First-principles data

Q: What does r2SCAN+rVV10 give for Pbam Y4C5(110) on Fd-3m Lu2Ti2O7(100)?
A: The minimum interfacial distance is 2.16 angstrom and the potential step due to the interface dipole is -1.63 eV.

Task: estimate the r2SCAN+rVV10 result for a bcc Li(100)/tetragonal MoO2(001) stack.
Answer: work per unit area to separate the interface into two free surfaces 2.39 J m⁻², minimum interfacial distance 1.89 angstrom and contact potential difference (CPD) -1.23 eV